- MgY2Se3, (001) film, about 9 Å thick (on the ordered crystal's own axes), with Lu for the outermost Y: r2SCAN meta-GGA E_vac − EF 2.21 eV
- La6RhCo2 (P-31m), (11-20) surface, 13.9 Å film: HISS E_vac − EF 2.65 eV
- (100) AuAg2 surface (Immm, #71), slab thickness = 7.1 Å: HSE06 hybrid DFT E_vac − EF 4.34 eV
- (11-20) ScS surface (P63/mmc, #194), slab thickness = 9.0 Å: DFT (PBEsol) E_vac − EF 2.97 eV
- (110) RuNi4Ga5 surface (P4/mmm, #123), slab thickness = 8.3 Å: r2SCAN-L E_vac − EF 4.72 eV
- CaCuBi, film with its surfaces parallel to the (110) planes, approximately 9 Å thick: DFT (PBEsol) E_vac − EF 3.23 eV
- (110) Rh2In5 surface (C2/m, #12), slab thickness = 11.1 Å: DFT (PBEsol) E_vac − EF 4.28 eV
- (101) Ti6CSb2 surface (Fm-3m, #225), slab thickness = 9.6 Å: DFT (PBEsol) E_vac − EF 4.05 eV
- (111) Ti6Sn2O surface (Fm-3m, #225), slab thickness = 19.1 Å: DFT-LDA E_vac − EF 4.12 eV
- (001) V5Se2S2 surface (C2/m, #12), slab thickness = 6.4 Å: DFT (PBEsol) E_vac − EF 3.68 eV
- (11-20) ordered Zr0.5Ti0.5As surface (P-3m1, #164), slab thickness = 7.4 Å: DFT-LDA E_vac − EF 4.37 eV
- Pd6CuZn2 (Fmmm), (100) surface, 8.0 Å film: vdW-DF-cx E_vac − EF 4.86 eV